First-principles data

According to ωB97M-V/SMD//B3LYP-D4 with no outer waters, aqueous-phase [MoOF₃(OH)(H₂O)] (S = 0 state in a distorted octahedral environment) has a min. Mo-F Wiberg bond order (WBO) of 0.62, a highest Wiberg bond index (WBI) between Mo and F of 0.65, a Wiberg bond index (WBI) of the Mo–oxo bond of 1.96, a WBO(Mo–OH) of 1.02 and a Mo–O(water) Wiberg bond order of 0.17.

At the PBEsol level, the band of the bend of NH bonded to two Si (mixed with the antisymmetric Si-N stretch of NH bonded to two Si; 4 modes per cell) on amorphous Si₂N₂O with 1.7 NH₂/nm², 3.4 OH/nm² and 3.4 NH/nm² (cell area 1.2 nm²) (remark: not checked against measurements; one small patch, and a learned potential made the glass) shows an IR intensity per cell from the dynamic dipole normal to the surface of 59 km/mol.

At the ωB97M-V/C-PCM//B3LYP-D4 level, F⁻-mediated Si–N bond scission in aqueous solution at a SiF-NH vertex of the Si₄(NH)₆ cage (silicon nitride cluster model, H on the other vertices) (associative attack at 1 molar etchant, with 3 more water molecules included explicitly) (remark: this method missed its lab check) shows a free energy of the pre-reaction complex with respect to the isolated reactants at 25 °C of 33.3 kJ/mol, a ΔG‡(TS1) vs. separated reactants (Si–F formation, 25 °C) of 61.8 kJ/mol, a Gibbs free energy of the first intermediate (adduct) relative to the separated reactants at 25 °C of 26.0 kJ/mol, a G_rel of the 2nd TS (H transfer, 25 °C, reference: reactants at infinite separation) of 51.6 kJ/mol, a free energy of intermediate 2 (an adduct) with respect to the isolated reactants at 25 °C of 37.7 kJ/mol and a relative Gibbs energy of the post-reaction complex (25 °C, separated reactants as zero) of -64.0 kJ/mol.

At the r2SCAN+rVV10 level, bare NiAl(110) following fluorine adsorption, 4.3 × 10¹⁴ cm⁻² F added (0.92 nm² surface cell) (remark: a rebuilt layer, which a real surface needn't reach; from a provisional projection) shows an initial-state average ICOHP of the back bonds to Ni left unbroken, for surface Al that gains 1 added F neighbours of -1.40 eV and a back-bond strength as mean ICOHP after modification, intact Al–Ni bonds of surface Al bonded to 1 added F of -1.40 eV.

At the scalar-relativistic MP2 level, a free pair of neutral vanadium and cesium atoms (lowest-energy electronic solution found, classical scattering integral over the repulsive part of the pair potential, energy as ECM) (remark: not checked against measurements; less sure, as one determinant describes the pair poorly) shows a transport cross section at 100 eV of 4.75 Å², a transport cross section at 300 eV of 2.90 Å², a transport cross section at 1000 eV of 1.50 Å² and a transport cross section at 3000 eV of 0.776 Å².

According to HSE06, Cr on Si's site in alpha-quartz SiO2 (space group P3221) (charge -1, spin 3/2, about C2 symmetry, nucleus: O with 1 Si at 1.58 Å and 1 Cr at 1.83 Å, 1.83 Å from the atom with the most spin, mean of 2 alike) has an oxygen-17 hyperfine interaction tensor eigenvalue closest to zero of -0.04 MHz, a ¹⁷O A-tensor eigenvalue of intermediate magnitude of -0.46 MHz, a ¹⁷O A-tensor eigenvalue of largest magnitude of 5.46 MHz and a core-polarisation term of the isotropic ¹⁷O HFCC of 0.95 MHz.

According to r²SCAN, an In atom (with a share of the trapped electrons; neighbours O at 2.11, 2.17, 2.28 and 2.58 Å; nearest metal In at 2.79 Å; 2.97 Å from the defect) at an O vacancy holding one H (charge -1; as H on metal; the missing O was bonded to 3 In and 1 Ga; nearest metals Ga at 1.6 Å, In at 2.3 Å, In at 2.6 Å, In at 3.0 Å and In at 3.6 Å) in amorphous indium gallium oxide with an atomic In:Ga ratio of 3:1 (remark: not checked against measurements; a learned potential made the glass; it may ionize in a larger cell; metals trap two of the electrons, and in HSE06 such forms are almost never as stable as charge +1; without the cell's charged background, about 0.2 eV higher per unit of positive charge; with the core hole its sign may differ) has an initial-state indium 1s core-electron binding energy minus its mean value in the film without defects of 0.28 eV and a ΔEB(In 1s, initial state) with respect to the same site in the defect-free cell of -0.33 eV.

At the r2SCAN+rVV10 level, the removal of one surface atom as ZnBr2(g) on wurtzite ZnO(0001) hydroxylated with 5.6 bridging OH per nm², after substitution of 1.8 OH per nm² by Br (1.08 nm² surface cell) (remark: not checked against measurements; a rebuilt layer, which a real surface needn't reach; an upper bound; the polar slab has an unscreened field) shows an energy cost of removal at the easiest site found, with any ligands abstracted from the surface of 5.10 eV.

At the RPBE on r2SCAN geometries level, the Si monovacancy at the (110) SF in tetragonal MoSi₂ (moly disilicide) (space group #139) (rigid-body shift (1/4)[11̄1]) (remark: not checked against measurements) shows a ΔE_seg (site adjacent to the fault plane, nearest position, negative = segregation favored) of -0.608 eV.

At the PBE0-D3(BJ)/SMD//B3LYP-D4 level, the aqueous-phase reaction between H₂O₂ and GeH₂(OH)(SiH₃) forming H₂O and GeH₂(OH)(OSiH₃) (1 M undissociated species in pure water, implicit solvent only) (remark: checked against only a few measurements) shows a reaction Gibbs energy ΔrG at 25 °C of -429.9 kJ/mol.

At the r2SCAN with HSE06 band edges level, Sr on Hf's site in HfO2 (space group Pca21) (in the growth that favours it most, with chemical potentials relative to the elements of -5.78 eV for Sr and -9.15 eV for Hf) (remark: not checked against measurements) shows a defect formation energy ΔHD,q (q = +2, EF = EV) of 3.58 eV, a defect formation energy ΔHD,q (q = 0, EF = EV) of 5.12 eV, a defect formation energy ΔHD,q (q = -2, EF = EV) of 6.67 eV and a defect formation energy E^f for a mid-gap Fermi level of 0.58 eV.

At the LC-ωPBE-D3(BJ)/SMD//B3LYP-D4 level, the aqueous cleavage of the Si-N bond of Si(NH2)3-NH2 (a cluster model of silicon nitride) by H3PO4 with H3O⁺ (3 further explicit waters, etchant at 1 mol/L, its parts already together, associative path) (remark: this method missed its lab check; the change with temperature is unreliable; probably overstates the barrier, as another protonated group would leave first; ωB97M-V's Si-N barriers are far below those from measured etch rates) shows a log10 of the Eyring rate constant per bond (s⁻¹) at 80 °C and 1 M preassociated etchant of -0.5 and a log10 of the Eyring rate constant per bond (s⁻¹) at 160 °C and 1 M preassociated etchant of 2.1.

According to PBEsol on HSE06 geometries, an aluminum-vacancy complex in diamond cubic elemental silicon (space group #227) (charge -2, spin 1/2, about C2h symmetry, nucleus: Si with 3 Si at 2.35 to 2.41 Å and 1 Al at 2.74 Å, with the most spin, mean of 4 alike) (remark: the isotropic part lacks core polarization) has an isotropic hyperfine interaction with the ²⁹Si nucleus of -117 MHz and an anisotropic ²⁹Si hyperfine constant b (A∥ = a + 2b) of -11.3 MHz.

According to r²SCAN, interstitial Fe in β-Si3N4 (space group P63/m) (charge +1, 3 unpaired electrons) has a Fe–N distance to the 6 nearest N neighbors of 2.44 Å and a spring constant along the Fe–N axis for each of the 6 nearest N atoms of 0.2 eV/Å².

According to HSE06, V_O in TiN(001)/a-HfO₂/TiN(001) with 5.2 additional O/nm² (amorphous HfO₂ region, 4.2 Å away from the last atomic plane of the electrode at interface 1, bonded to 4×Hf, 8.6×10¹³ cm⁻²) (remark: one site in one model; includes a wider rearrangement of the stack; only its sign was checked against measurements) has a change in n-type Schottky barrier height, ΔSBH_n (positive with rising EWF) of -0.52 eV.

At the r2SCAN+rVV10 with HSE06 band edges level, the nitrogen interstitial in rhombohedral moly disulfide (atoms exchanged with reservoirs of the pure elements) (remark: a lower state may be missing; not checked against measurements) shows a defect formation energy E^f for a mid-gap Fermi level of 2.62 eV and a defect charge state q (EF at midgap) of -1 e.

At the r2SCAN+rVV10 level, an O atom (bonded to C and Si, and to Si of the surface) of intact adsorbed SiMe3(OMe) on bare CoSi₂(111) slab whose topmost trilayer is Si–Co–Si (0.91 nm⁻² coverage) shows an oxygen–carbon bond length of 1.46 Å, an oxygen–silicon bond length of 1.76 Å, a length of the O-Si bond to the substrate of 1.95 Å and a vertical position with respect to the top non-H surface atom prior to adsorption of 2.0 Å.

At the r²SCAN level, an H atom (neighbours In at 1.88 Å (which has 5 O), In at 2.05 Å (5 O); nearest O at 2.49 and 2.51 Å) at interstitial H (charge -1; as H on metal; nearest metals In at 1.9 Å, In at 2.1 Å, In at 2.8 Å, In at 2.8 Å and Zn at 2.9 Å) in low-density a-InGaZnO₄ model with ρ = 4.75 g·cm⁻³ (remark: such values missed their lab check, which had only other elements; a learned potential made the glass; the structure isn't a minimum in HSE06; usually not the lowest form at this charge) shows a ²H quadrupole coupling constant C_Q of 0.036 MHz and an asymmetry parameter of the nuclear quadrupole interaction of 0.78.

According to ωB97M-V//ωB97X-D3(BJ), the gas-phase dissociation GeBrI3⁺ (rearranged) → GeI3 + Br⁺ (remark: not checked against measurements) has a 0 K dissociation energy of 5.29 eV.

At the LAK + defect scattering theory level, off-center F on Al's site in Al3Zr (space group I4/mmm) (the 4c Al site, D023 structure) (remark: not checked against measurements) shows an orientationally averaged specific residual resistivity (dilute limit) of 38.7 μΩ cm per at.%.

According to r2SCAN+rVV10, H₂S on H-terminated 4H-SiC(0001̄), all top-layer C dangling bonds capped by H (adsorbed without dissociation, 1.02/nm²) (remark: not checked against measurements) has a binding energy to the surface (negative if bound) of -0.15 eV.

According to HSE06 (partly with r2SCAN force constants) + T-matrix and Boltzmann transport, Sb on Si's site in zinc-blende GeSi (space group F-43m) (ordered model, charge +1, no free-carrier scattering) (remark: the same calculation in r2SCAN missed its lab check on dopants that give free carriers; the real, disordered material conducts heat much less well) has a concentration of defects at which the phonon thermal conductivity at 300 K falls by 10% of 2.8e+18 cm⁻³ and a concentration of defects at which the phonon thermal conductivity at 300 K falls by 50% of 6e+19 cm⁻³.

According to r2SCAN+rVV10, polar orthorhombic ZrO₂ with Ce substituting for 6.25% of the cations ((001) film, equibiaxial strain -1%, one SQS realization, cell contents Zr₃₀Ce₂O₆₄) has a V per cation of 33.92 Å^3, an average polar distortion amplitude per anion, measured from the fluorite positions of 0.286 Å and an average in-plane stress (positive = tensile, negative = compressive) of -4.6 GPa.

According to CCSD(T)//ωB97X-D3(BJ), the gas-phase dissociation MeOCH2CH2OMe → CH3OCH2CH2 + OCH3 (parent molecule: 1,2-dimethoxyethane) (remark: not checked against measurements) has an energy required to break the bond at T = 0 K of 3.61 eV.